r²SCAN predicts that the (102) surface of MgHgS2 in I-42d has a surface energy σ of 0.5 J m⁻².
r²SCAN gives the (021) surface plane of Y3Ni in Pnma, no. 62 a surface energy σ of 1.1 J m⁻².
r²SCAN gives the (010) surface of Mg7Zn16BeS24 in Pm a surface energy σ of 0.5 J m⁻².
r²SCAN+rVV10 predicts that the (210) surface plane of ZrTiAs in Pnma, no. 62 has a surface energy σ of 1.9 J m⁻².
r²SCAN+rVV10 gives the (011) surface plane of CaPb23O24 in Amm2, no. 38 a surface energy σ of 0.5 J m⁻².
r²SCAN+rVV10 predicts that the (130) surface plane of Y4TaN5 in I4, no. 79 (remark: perhaps lowered by a distortion) has a surface energy σ of 1.4 J m⁻².
r²SCAN+rVV10 gives the (01-15) surface plane of Y4As3 in R-3m, no. 166 a surface energy σ of 1.0 J m⁻².
r²SCAN gives the (010) surface plane of BiCu8Ga7O16 in P1, no. 1 (remark: may be polar) a surface energy σ of 0.8 J m⁻².
r²SCAN predicts that the (010) surface of Cs12Hg11CdSb12Se36 in Cm has a surface energy σ of 0.2 J m⁻².
r²SCAN gives the (110) surface of Zr2AlSi2 in P4/mbm a surface energy σ of 1.4 J m⁻².
r²SCAN predicts that the (201) surface plane of Sc2Au in Pnma, no. 62 has a surface energy σ of 1.5 J m⁻².
r²SCAN predicts that the (100) surface plane of Y3Se2 in Pnma, no. 62 has a surface energy σ of 0.8 J m⁻².